{"formula": "α-Al₂O₃(0001), hydroxylated, 15.3 bridging OH groups/nm²", "case": "reaction O-AlBr2* + H2O → O-AlBr(OH)* + HBr (co-reactant's ligand exchange; following O-H* + AlBr3 → O-AlBr2* + HBr; the grafted Al is bonded to one O and two OH of the surface), surface supercell of 1.37 nm²", "xc": "transition-state theory on HSE06-D3(BJ)//r2SCAN+rVV10", "remark": "r2SCAN+rVV10 missed its lab check on barriers; a lower path may exist; the products lie above the transition state; the saddle may be that of another motion", "log10 of the reaction rate per free site in s⁻¹ from the gas at 1 Torr and 100 °C": 4.4, "log10 of the reaction rate per free site in s⁻¹ from the gas at 1 Torr and 200 °C": 4.0, "log10 of the reaction rate per free site in s⁻¹ from the gas at 1 Torr and 300 °C": 3.9, "log10 of the reaction rate per free site in s⁻¹ from the gas at 1 Torr and 400 °C": 3.8, "log k (base 10, s⁻¹) referenced to the adsorbed state, T = 100 °C": 5.8, "log k (base 10, s⁻¹) referenced to the adsorbed state, T = 200 °C": 7.5}
{"formula": "monoclinic HfO2", "sg": "P21/c", "case": "La on Hf's site next to Ta on Hf's site, charge 0, atom: O with 1 Ta at 1.96 Å and 2 Hf at 2.13 to 2.18 Å, 2.0 Å from the defect", "xc": "r²SCAN", "ground-state q_Bader(O) [e]": -1.25, "Bader charge difference Δq of O (defective minus pristine crystal) [e]": 0.04}
{"formula": "amorphous Ga2O3", "case": "Ga atom (bonded to 5 O; 2.66 Å from the defect) at interstitial H (charge -1; as a hydroxyl; nearest metals Ga at 2.3 Å, Ga at 2.5 Å, Ga at 2.7 Å, Ga at 2.8 Å and Ga at 3.0 Å)", "xc": "r²SCAN", "remark": "such values missed their lab check; a learned potential made the glass; metals trap two of the electrons; includes a lasting rearrangement of the glass; the sign means little, as η is near 1", "nuclear quadrupole coupling constant C_Q of ⁷¹Ga [MHz]": 9.6, "quadrupolar asymmetry": 0.94}
{"formula": "OH-terminated α-cristobalite SiO₂(101) with 4.9 single Si-OH groups per nm²", "case": "band of the umbrella of CH3 bonded to N (mixed with the antisymmetric deformation of CH3 bonded to N; 6 modes per cell) at the reacting site after the step B-O-H* + Hf(NMe2)4 → B-O-Hf(NMe2)3* + HNMe2 (earlier: BCl3 binds at O-H and loses Cl as HCl, then H2O replaces the grafted group's Cl with OH, releasing HCl (twice)), simulation cell of 1.6 nm²", "xc": "rev-vdW-DF2", "remark": "not checked against measurements; the product may have lower forms", "absolute IR intensity A per cell (E-field perpendicular to the surface) [km/mol]": 3.8}
{"formula": "insertion reaction SiCl(CH₃)₃ + GeH₂ → CH₃GeH₂SiCl(CH₃)CH₃ in the gas phase", "xc": "ωB97X-D3(BJ)", "molar reaction entropy Δ_rS at T = 298 K and p = 1 bar [J/(mol K)]": -138.7, "ΔZPE of reaction [kJ/mol]": 14.0}
{"formula": "methyl-terminated OSG (SiCOH) with Me/Si ≈ 0.33 (Si₃₀C₁₀O₅₅H₃₀ cell)", "case": "reaction Si-O + HBr → Si-Br + H-O of one molecule with one Si-O bond, one bond chosen as representative, 1.62 Å long, coordination 4 O at the attacked Si and 2 Si at the leaving O, angle at that O 137°", "xc": "r2SCAN+rVV10", "remark": "this method missed its lab check on reaction energies; the glass is a bond-switching model; the attacked bond doesn't fully break", "ΔG_r (T = 25 °C, p_i = 1 bar for every gas) [eV]": 1.83, "ΔG_r (T = 400 °C, p_i = 1 bar for every gas) [eV]": 2.43, "ΔG_r (T = 900 °C, p_i = 1 bar for every gas) [eV]": 3.20}
{"formula": "protonolysis reaction Ta(CH₃)Cl₂F₂(g) + HF(g) → TaCl₂F₃(g) + CH₄(g)", "xc": "ωB97M-V//ωB97X-D3(BJ)", "remark": "this method missed its lab check on activation energies", "298 K activation enthalpy for the singlet channel measured from the separated-reactant asymptote [kJ/mol]": 10.7}
{"formula": "W(100) + 30.0 F/nm² (adsorbed on the bare surface)", "case": "removal of one surface atom as WF6(g), cell area 0.80 nm²", "xc": "RPBE//r2SCAN+rVV10", "remark": "not checked against measurements; a rebuilt layer, which a real surface needn't reach; an upper bound; r2SCAN+rVV10's magnetism here may be an artefact", "ΔE_removal at the most favorable site found, with any ligands drawn from the surface [eV]": -0.57}
{"formula": "ordered Hf₀.₅Zr₀.₅O₂", "sg": "Pc", "case": "nitrogen–scandium complex (N_O–Sc_Hf), polar orthorhombic phase, Hf and Zr in alternate (001) planes, charge +3, spin 1/2, on the O site with 2 Hf and 1 Zr at a mean 2.11 Å, about C1 symmetry, nucleus: Hf with 6 O at 2.05 to 2.23 Å and 1 N at 2.30 Å, 2.3 Å from the atom with the most spin", "xc": "PBEsol on HSE06 geometries", "remark": "the isotropic part lacks core polarization", "¹⁷⁷Hf Fermi contact hyperfine interaction [MHz]": -6.89, "dipolar ¹⁷⁷Hf hyperfine coupling constant T (A∥ = a_iso + 2T) [MHz]": 0.82}
{"formula": "AlH(CH3) adsorbed on Al-terminated RuAl(100) precovered with 2.5 Me-amd per nm²", "case": "1.61 nm² cell, Me-amd: N,N'-dimethylacetamidinate", "xc": "rev-vdW-DF2", "minimum Al-Al bond length between adsorbate and surface [Å]": 2.53, "nearest-neighbour Al_ads–Ru_surf distance [Å]": 2.56, "nearest-neighbour H_ads–Al_surf distance [Å]": 1.78, "d(Al–C) in the adsorbate [Å]": 2.01, "maximum C-H bond length within the adsorbate [Å]": 1.11, "d(Al–H) in the adsorbate [Å]": 1.75}
{"formula": "interstitial H near the interface of orthorhombic HfO2(100) on amorphous SiO2", "case": "1.8 Å into the amorphous SiO2 from interface 1, bonded to 1 O at charge +1, bonded to 1 Si at charge -1", "xc": "TASK", "remark": "one site in one model; the H stays a proton, with its electrons on the stack's own atoms; the same calculation in HSE06 missed its lab check", "disproportionation energy U_eff for 2 D^q → D^(q+1) + D^(q−1), q = 0 [eV]": -3.53}
{"formula": "Sc/H co-substituted tetragonal ZrO₂ of space group P42/nmc, with Sc on 3.12% of cation sites and H on 1.56% of anion sites", "case": "0 GPa, Zr₃₁ScO₆₃H quasirandom supercell, single configuration", "xc": "r2SCAN+rVV10", "mean Bader charge on Sc atoms [e]": 2.11, "mean Bader charge on Zr atoms [e]": 2.69, "mean Bader charge on O atoms [e]": -1.35, "mean Bader charge on H atoms [e]": -0.64}
{"formula": "trigonal vanadium nitride V₂N", "sg": "P3̄1m", "case": "vacancy-mediated migration of potassium, substituting for V, as a complex with a vacant V site", "xc": "PBEsol on r2SCAN geometries", "remark": "the same calculation in r2SCAN missed its lab check", "extrinsic diffusion activation energy (fixed vacancy concentration) [eV]": 1.84}
{"formula": "amorphous 1:1:4 indium-gallium-zinc oxide", "case": "O atom (bonded to 1 In and 2 Zn; 3.01 Å from the defect) at an O vacancy holding two H (charge 0; as two H on metals; the missing O was bonded to 1 In, 1 Ga and 2 Zn; nearest metals Ga at 1.8 Å, Zn at 2.1 Å, In at 2.4 Å, Zn at 2.6 Å and Ga at 3.3 Å)", "xc": "r²SCAN", "remark": "not checked against measurements; a learned potential made the glass; with the core hole its sign may differ", "O 1s binding energy shift without final-state effects, relative to the O average in the defect-free film [eV]": -0.06, "initial-state oxygen 1s core-electron binding energy minus that of the same atom without the defect [eV]": 0.07}
{"formula": "reaction Mo((CH3)3CN)2(N(CH3)2)2(NH3)* → Mo((CH3)3CN)2(N(CH3)2)2(NH2)* + H* on Mo/N-terminated β-Mo2N(001)", "xc": "harmonic transition-state theory on r2SCAN+rVV10//rev-vdW-DF2", "remark": "the same calculation in rev-vdW-DF2 missed its lab check on barriers; the program warned about an electronic state; a much lower path may exist", "log10 of the forward rate constant in s⁻¹ at 200 °C": -12.2, "log10 of the forward rate constant in s⁻¹ at 300 °C": -7.6, "log10 of the forward rate constant in s⁻¹ at 400 °C": -4.4}
{"formula": "transfer of an H atom from adsorbed Mo((CH₃)₃CN)2(N(CH₃)₂)2 to the Mo(110) surface, giving Mo((CH₃)₃CN)2(CH₃NCH₂)(N(CH₃)₂)* + H*, with 24.0 B atoms per nm² already adsorbed", "case": "A = 1.75 nm²", "xc": "r2SCAN+rVV10//rev-vdW-DF2", "remark": "the same calculation in rev-vdW-DF2 missed its lab check on clean surfaces' barriers; the search may have missed a lower arrangement of the layer", "barrier height from the adsorbed reactant to the transition state [eV]": 0.89, "saddle-point energy with respect to the gaseous reactant [eV]": -3.49}
{"formula": "cubic gallium antimonide GaSb", "sg": "F4̄3m", "case": "phosphorus on the antimony sublattice at the Ga-core 30° Shockley partial dislocation, Burgers vector 1/6⟨112⟩, line along ⟨110⟩, glide plane (111), core structure: glide set, with its core atoms paired along the line, one defect per 17.3 Å of line", "xc": "r²SCAN", "remark": "this method missed its lab check in Si", "segregation energy to the dislocation with E_F at VBM + 0.09 eV, sign chosen so that positive means attraction [eV]": 0.20, "segregation energy to the dislocation with E_F at VBM + 0.36 eV, sign chosen so that positive means attraction [eV]": 0.20}
{"formula": "reaction 2 Co(acac)3(g) + 11 SiCl4(g) → Co2Si(s) + 10 SiCl2(g) + 9 C2H2(g) + 12 CO(g) + 24 HCl(g)", "case": "acac: acetylacetonate", "xc": "rev-vdW-DF2", "remark": "this method missed its lab check, putting depositions too far uphill", "reaction energy without zero-point or thermal corrections [eV]": 72.81, "reaction free energy at 200 °C with each gas at 1 bar [eV]": 36.08, "reaction free energy at 300 °C with each gas at 1 bar [eV]": 29.41, "reaction free energy at 400 °C with each gas at 1 bar [eV]": 22.75}
{"formula": "indium gallium oxide (amorphous, 1 In per 2 Ga)", "case": "Ga atom (bonded to 5 O; 2.08 Å from the defect) at an O vacancy (charge 0; the missing O was bonded to 2 In and 2 Ga; nearest metals In at 1.8 Å, Ga at 2.1 Å, Ga at 2.1 Å, In at 2.6 Å and Ga at 3.3 Å)", "xc": "HSE06 on r2SCAN geometries", "remark": "such values missed their lab check; a learned potential made the glass", "nuclear quadrupole coupling constant C_Q of ⁷¹Ga [MHz]": 31.0}
{"formula": "P substituting for Ti at the coincidence interface of C54 TiSi2(001) with Ru(0001)", "case": "one solute atom per 0.79 nm², matched at 1:3 surface cells, rotated by 29.9°, Ru strained by 2% and 1.4%, with a the shortest axis and c the longest", "xc": "RPBE", "remark": "the same calculation in r2SCAN missed its lab check; an idealized interface, with no sites tried inside the Ru; the conductor would break within itself first", "solute-induced change in the work of separation per solute atom in the Rice-Wang model, solute on the Ru side after fracture (negative = embrittling) [eV]": -3.02}
{"formula": "regular near-interface C-C bond in SiO₂/polar-face 4H-SiC (model 4)", "case": "1.1 Å into the 4H-SiC from interface 1, the Si face, (0001), of 4H-SiC against SiO2, total charge 0, reaction: C-C + H2S → C-SH + H-C", "xc": "r²SCAN", "remark": "one path at one site in one model; an end point may not be fully relaxed; more than one step, with one saddle converged; not checked against measurements", "E_TS − E_IS [eV]": 3.05}
{"formula": "HO₂⁻ cleavage of the Si–N bond in Si(NHSiH₃)₂(NH₂)–NH₂ (Si3N4 cluster model) in aqueous solution, without O–O bond scission", "case": "plus 3 explicit H2O, etchant conc. 1 M, proceeding associatively", "xc": "ωB97M-V/SMD//B3LYP-D4", "remark": "this method missed its lab check; ωB97M-V's Si-N barriers are far below those from measured etch rates", "effective activation Gibbs energy at 25 °C (maximum rise above the lowest preceding minimum, reactants included) [kJ/mol]": 37.1, "log10 of the Eyring rate constant per bond (s⁻¹) at 25 °C and 1 M etchant": 6.3, "common logarithm of the per-bond second-order rate constant k_2 in L mol⁻¹ s⁻¹ (Eyring theory, 25 °C, infinite dilution)": 6.3}
{"formula": "gallium zinc oxide (amorphous, 1 Ga per 5 Zn)", "case": "Zn atom (bonded to 4 O; 3.40 Å from the defect) at an O vacancy (charge +2; the missing O was bonded to 4 Zn; nearest metals Zn at 2.1 Å, Zn at 2.4 Å, Zn at 2.6 Å, Zn at 3.0 Å and Ga at 3.2 Å)", "xc": "r²SCAN", "remark": "not checked against measurements; a learned potential made the glass; includes a lasting rearrangement of the glass; without the cell's charged background, about 0.2 eV higher per unit of positive charge; with the core hole its sign may differ", "Zn 1s binding energy shift without final-state effects, relative to the Zn average in the defect-free film [eV]": 0.42, "initial-state zinc 1s core-electron binding energy minus that of the same atom without the defect [eV]": 0.20}
{"formula": "amorphous 2:3:1 indium-gallium-zinc oxide", "case": "O atom (bonded to 3 In and 1 Ga; 2.74 Å from the defect) at an O vacancy (charge 0; the missing O was bonded to 2 In and 2 Ga; nearest metals Ga at 1.7 Å, In at 1.9 Å, Ga at 2.6 Å, In at 2.7 Å and Ga at 3.6 Å)", "xc": "HSE06 on r2SCAN geometries", "remark": "such values missed their lab check; a learned potential made the glass", "¹⁷O quadrupolar coupling constant C_Q [MHz]": -1.45}